Simulation summary

1. Mg2RhIr2Zn5 (space group P4/mbm): DFT-r2SCAN states at the Fermi level 0.34 per eV per atom
2. AuF2 (space group I4/mcm): DFT-r2SCAN mean Bader basin volume (Au) 19.2 Å³, mean Bader basin volume (F) 12.9 Å³
3. CoZn2Ga (space group Pmmn): DFT-r2SCAN mean Bader basin volume (Co) 13.0 Å³, mean Bader basin volume (Zn) 12.4 Å³, mean Bader basin volume (Ga) 13.5 Å³
4. Ba2Pt4ZnAs3 (space group P-4m2): DFT-r2SCAN colour CIELAB (L*) 75, colour CIELAB (a*) -4, colour CIELAB (b*) 12, colour CIELAB (C*) 13
5. Ce2CoGa9Ge2 (space group P4/nmm): DFT-r2SCAN electrons per atom (filled shells, Ga 4s) 1.1, band centre from the Fermi level (filled shells, Ga 4s) -6.40 eV, electrons per atom (filled shells, Ga 4p) 2.0, band centre from the Fermi level (filled shells, Ga 4p) -3.47 eV, electrons per atom (filled shells, Ge 4s) 1.3, band centre from the Fermi level (filled shells, Ge 4s) -8.35 eV
6. TiNb (space group P4/nmm): DFT-r2SCAN nearest neighbours (Nb–Nb) 2.81 Å, nearest neighbours (Ti–Nb) 2.84 Å
7. SrNi4In (space group F-43m): DFT-r2SCAN interband ε2 (0.5 eV) 60, interband ε2 (0.75 eV) 67, interband ε2 (1 eV) 54, interband ε2 (1.25 eV) 41, interband ε2 (1.5 eV) 32, interband ε2 (2 eV) 13
8. C4H3O2N2I (space group P2_1): r2SCAN+rVV10 mean Bader charge (C) 0.95 e, mean Bader charge (H) 0.41 e, mean Bader charge (O) -1.26 e, mean Bader charge (N) -1.34 e, mean Bader charge (I) 0.18 e
9. La3Ga8Al3 (space group Immm): DFT-r2SCAN colour CIELAB (L*) 84, colour CIELAB (a*) 1, colour CIELAB (b*) 0.00, colour CIELAB (C*) 1
10. Mg2HfTiN4 (space group P2/m): r2SCAN shifted to the HSE06 gap calculated onset above band gap 0.92 eV, onset of direct absorption at 10 per μm 2.98 eV, direct absorption at 589 nm 0.55 per μm, efficiency of an ideal solar cell 0.5 μm thick by direct absorption 13.9 %
11. Y3Ag3Ga8 (space group Immm): DFT-r2SCAN nearest neighbours (Ga–Ga) 2.49 Å, nearest neighbours (Ag–Ga) 2.63 Å, nearest neighbours (Y–Ga) 3.07 Å
12. Sc2MgAu4In (space group R-3m): DFT-r2SCAN bulk modulus 110 GPa
13. Li3BiI6 (space group C2): r2SCAN + SOC valence spin splitting 16 meV, conduction spin splitting 28 meV
14. C3H19NNa2O12P2 (space group P-1): r2SCAN+rVV10 electron mass (at 13° from a) 0.73 m_e, electron mass (at 16° from [111]) 0.95 m_e, electron mass (at 13° from [01−1]) 1.6 m_e
15. Li6Sb2S7 (space group C2/m): DFT-r2SCAN mean Bader charge (Li) 0.90 e, mean Bader charge (Sb) 1.52 e, mean Bader charge (S) -1.20 e
16. RbKNpO4 (space group I4mm): DFT-r2SCAN electron density of states mass 7.8 m_e, effective density of conduction states at 300 K 5.5e+20 per cm³, distance to the next conduction band of its spin 0.00 eV, hole density of states mass 42 m_e, effective density of valence states at 300 K 6.8e+21 per cm³, distance to the next valence band of its spin 0.45 eV
17. C16H13ClO2 (space group P2_1): r2SCAN+rVV10 electron density of states mass 8.2 m_e, effective density of conduction states at 300 K 5.9e+20 per cm³, distance to the next conduction band 0.00 eV, hole mass 3.8 m_e, hole density of states mass 6.3 m_e, effective density of valence states at 300 K 4e+20 per cm³
18. La2YTe4 (space group Imma): r2SCAN+rVV10 mean Bader basin volume (La) 23.8 Å³, mean Bader basin volume (Y) 17.0 Å³, mean Bader basin volume (Te) 46.1 Å³
19. Ag6Ga2Al3 (space group R-3m): DFT-r2SCAN shear modulus 22.3 GPa, Young's modulus 62.0 GPa, Poisson ratio 0.39, density 7.85 g/cm³, hydrostatic bulk modulus 96.5 GPa, universal anisotropy index 2.0
20. Ca2PdAu (space group P4/mmm): DFT-r2SCAN plasma frequency 5.41 eV, rms Fermi velocity 7.79 ×10⁵ m/s, resistivity times mean free path 14.7 ×10⁻¹⁶ Ω m², lowest plasma frequency 5.37 eV, highest plasma frequency 5.44 eV, resistivity times mean free path along best axis 14.1 ×10⁻¹⁶ Ω m²
21. CePtBr6 (space group C2/m): r2SCAN+rVV10 mean electron mass 22.00 electron masses
22. Ca7SCl12 (space group R-3): r2SCAN+rVV10 volume 28.4 Å³ per atom
23. Mn2NiSb6 (space group P-31m): DFT-r2SCAN field gradient Vzz (Mn) -1.98 ×10²¹ V/m², field gradient's asymmetry (Mn) 0.00, quadrupole coupling size (Mn) 15.8 MHz, highest NQR line (Mn) 4.73 MHz, field gradient Vzz (Ni) -2.90 ×10²¹ V/m², field gradient's asymmetry (Ni) 0.00
24. HfRh4Zn2Ga (space group P4/mmm): DFT-r2SCAN nearest neighbours (Rh–Ga) 2.60 Å, nearest neighbours (Rh–Zn) 2.60 Å, nearest neighbours (Hf–Rh) 2.69 Å
25. Ba3LaScS6 (space group R-3c): r2SCAN+rVV10 distance to the next valence band 0.00 eV
26. YAu3Ga2 (space group C2/m): DFT-r2SCAN absorption of a small sphere in water (400 to 700 nm) 17 μm²/μm³, absorption of a small sphere in water (700 to 1350 nm) 4.0 μm²/μm³
27. monoclinic CoSb2 (space group P2_1/c): DFT-r2SCAN elastic constant (C44) 69.1 GPa, elastic constant (C55) 55.9 GPa, elastic constant (C66) 93.2 GPa, elastic constant (C15) 12.8 GPa, elastic constant (C25) -8.2 GPa, elastic constant (C35) -31.9 GPa
28. Ca2YAu6 (space group C2/m): DFT-r2SCAN resistivity times mean free path along worst axis 28.3 ×10⁻¹⁶ Ω m²
29. NaFe(PO4)F (space group Pbcn): DFT-HSE06 calculated least direct gap 3.78 eV
30. BaCuAuSn2 (space group I-4m2): DFT-r2SCAN mean interband ε2 from 800 to 2500 nm 15
31. Sr5Mn2N6 (space group C2/c): DFT-r2SCAN mean Bader charge (Sr) 1.44 e, mean Bader charge (Mn) 1.31 e, mean Bader charge (N) -1.63 e
32. Nb12Al3Sb (space group Pmmm): DFT-r2SCAN states at the Fermi level 1.29 per eV per atom